## Y6In3O2 (I4/mmm), (101) surface, 13.7 Å film
r2SCAN+rVV10 results
average DOS within approximately ±0.2 eV of the Fermi level: 0.588 states/eV per atom

## YbNi2P2 (I4/mmm), (100) surface, 9.6 Å film
HSE results
average DOS within approximately ±0.2 eV of the Fermi level: 0.348 states/eV per atom

## GaHfSc2, thin (110)-oriented layer, ca. 9 Å thick, in the ordered crystal's own setting, outermost Ga sites occupied by In
HSE results
average DOS within approximately ±0.2 eV of the Fermi level: 0.840 states/eV per atom

## Sn4AuPd2 (10-11) (R-3m, #166), film thickness 11.2 Å
r2SCAN+rVV10 results
average DOS within approximately ±0.2 eV of the Fermi level: 0.305 states/eV per atom

## IrTi2 (100) (I4/mmm, #139), film thickness 4.6 Å
GGA-PBEsol results
average DOS within approximately ±0.2 eV of the Fermi level: 1.414 states/eV per atom

## SnGa2In (101) (P4/nmm, #129), film thickness 12.3 Å
r2SCAN-L results
remark: doubtful
average DOS within approximately ±0.2 eV of the Fermi level: 0.462 states/eV per atom

## SnPdAuAg (110) (F-43m, #216), film thickness 13.8 Å
r2SCAN+rVV10 results
average DOS within approximately ±0.2 eV of the Fermi level: 0.326 states/eV per atom

## Cu4CaP2 (001) (P42/mnm, #136), film thickness 9.4 Å
r²SCAN results
average DOS within approximately ±0.2 eV of the Fermi level: 0.160 states/eV per atom

## VMo4Ir5 (P4/mmm), (101) surface, 10.8 Å film
vdW-DF-cx results
average DOS within approximately ±0.2 eV of the Fermi level: 0.912 states/eV per atom

## Ti2IrRh (Cmcm), (001) surface, 6.4 Å film
r²SCAN results
average DOS within approximately ±0.2 eV of the Fermi level: 0.906 states/eV per atom

## Ge3Se4 (C2/m, #12)
MGGAC results
average DOS within approximately ±0.2 eV of the Fermi level: 0.334 states/eV per atom

## YTe2 (100) (P4/nmm, #129), film thickness 6.6 Å
r2SCAN+SOC results
average DOS within approximately ±0.2 eV of the Fermi level: 0.641 states/eV per atom

## Al3Rh (P63/mmc, #194)
HISS results
average DOS within approximately ±0.2 eV of the Fermi level: 0.138 states/eV per atom

## Rh3Pu (Pm-3m, #221)
GGA-PBEsol results
average DOS within approximately ±0.2 eV of the Fermi level: 4.258 states/eV per atom
mean Fermi velocity ⟨v_F⟩: 1.042 10⁵ m/s

## IrCoGe2 (Fm-3m)
HSE results
average DOS within approximately ±0.2 eV of the Fermi level: 0.268 states/eV per atom
spin polarization near the Fermi level: 20.90 %
maximum local spin moment: 1.787 μ_B

## WTaSe4 (Pmma, #51), two-dimensional crystal, 1-layer slab
r²SCAN results
average DOS within approximately ±0.2 eV of the Fermi level: 0.453 states/eV per atom

## AlZnCa (100) (Imm2, #44), film thickness 4.5 Å
BLYP results
remark: doubtful
average DOS within approximately ±0.2 eV of the Fermi level: 0.615 states/eV per atom

## Cu5Au6Ni (001) (Immm, #71), film thickness 17.9 Å
GGA-PBEsol results
average DOS within approximately ±0.2 eV of the Fermi level: 0.354 states/eV per atom

## GaCuY2, thin (110)-oriented layer, thickness ~7 Å, In replacing the outermost Ga atoms
SOGGA results
remark: doubtful
average DOS within approximately ±0.2 eV of the Fermi level: 0.668 states/eV per atom

## SnZr2 (I4/mcm, #140)
v2-sregTM results
average DOS within approximately ±0.2 eV of the Fermi level: 0.467 states/eV per atom

## Zn2Pt2Ti (110) (C2/m, #12), film thickness 9.8 Å
GGA-PBEsol results
average DOS within approximately ±0.2 eV of the Fermi level: 0.696 states/eV per atom

## CuY6Se3S2 (010) (C2/m, #12), film thickness 5.9 Å
HSE results
average DOS within approximately ±0.2 eV of the Fermi level: 0.499 states/eV per atom

## Cu3Ag7 (P4mm, #99)
optPBE-vdW results
average DOS within approximately ±0.2 eV of the Fermi level: 0.276 states/eV per atom

## Al2IrSc (001) (Cmcm, #63), film thickness 3.5 Å
HSE results
average DOS within approximately ±0.2 eV of the Fermi level: 0.421 states/eV per atom